Computed values

[DFT (r2SCAN)] α-SrSiO3 [C2/c], interstitial H: E_bind (single H interstitial) = -2.21 eV, relaxation volume Ω_rel of an interstitial hydrogen atom = 1.0 Å^3, change in total cell magnetisation on addition of one hydrogen atom = 1 μ_B
[hybrid DFT (HSE06)] Li₃BS₃ (lithium orthothioborate) [No. 62]: calculated minimum direct band gap = 4.14 eV
[DFT (r2SCAN)] Cu₃PSe₃S [No. 8]: net magnetic moment μ = 0.00 μ_B/atom
[r2SCAN+rVV10] Pb4(CO3)I6·H2O [P21/m]: mean atomic volume = 24.8 Å3/atom
[r2SCAN+rVV10] Sr₂IrZn [No. 38]: bulk modulus B = 42 GPa
[DFT (r2SCAN)] WN₂ (tungsten dinitride) [No. 227]: shear modulus = 28 GPa, elastic modulus = 79 GPa
[DFT (r2SCAN)] (001) Zr₃Ga₂ surface [No. 127]: specific surface energy = 2.03 J/m²
[DFT (r2SCAN)] SrMnSbF [P4/nmm]: density = 5.32 g/cm3, signed distance to the hull of all other phases (positive above) = -44 meV atom⁻¹, energy of cohesion = 4.17 eV per atom